PBEsol on r2SCAN geometries gives an added Y atom in a-In$_{2}$O$_{3}$ (defect charge +3, E$_{F}$ at mid-gap, mean over cells (lowest-energy site in each)) (remark: not checked against measurements; a learned potential made the glass) a solution energy with respect to elemental bulk Y of -8.66 eV and a dissolution energy with respect to a free Y atom of -13.27 eV.

DFT-r2SCAN gives GaP (F-43m) at a substitutional O doping level of 3.9×10²⁰ cm⁻³ (P-site dopant fraction x = 1.56%) (non-SOC calculation, ordered array of neutral impurities, host at its undoped r2SCAN lattice constants) (remark: not checked against measurements; one dopant per cell can't show mixed charge states) a number of mobile carriers per dopant in the bands of the host of 0.00.

LAK on r2SCAN geometries predicts that an O atom (bonded to 3 In; 3.99 Å from the defect) at interstitial H (charge +1; as a hydroxyl; nearest metals Ga at 2.4 Å, In at 2.8 Å, Ga at 2.8 Å, In at 3.0 Å and Ga at 3.1 Å) in amorphous oxide of In and Ga in the atomic ratio 1:2 (remark: such values missed their lab check; a learned potential made the glass) has an oxygen-17 quadrupolar coupling C_Q of 5.10 MHz.

LAK on r2SCAN geometries predicts that an O atom (bonded to 1 In and 2 Ga; 3.56 Å from the defect) at interstitial H (charge +1; as a hydroxyl; nearest metals Ga at 2.5 Å, Ga at 2.5 Å, Zn at 2.6 Å, In at 2.7 Å and In at 2.7 Å) in non-crystalline In–Ga–Zn oxide with [In]:[Ga]:[Zn] = 2:1:2 (remark: such values missed their lab check; a learned potential made the glass; includes a lasting rearrangement of the glass) has an oxygen-17 quadrupolar coupling C_Q of 5.24 MHz.